Formula & System & Method & Remark & E$_t$ − E$_v$ (+1/0), Si$_{0.5}$Ge$_{0.5}$ [eV] & E$_t$ − E$_v$ (0/-1), Si$_{0.5}$Ge$_{0.5}$ [eV] \\
\hline
(V_O + F) complex near the SiO$_2$/Si$_{0.5}$Ge$_{0.5}$(001) interface with Si$_{0.5}$Ge$_{0.5}$ coherently strained to Si & 0.3 Å into the Si0.5Ge0.5 from interface 1 & HSE06 & one site in one model; a metastable level; this method missed its lab check & 0.50 & 0.37 \\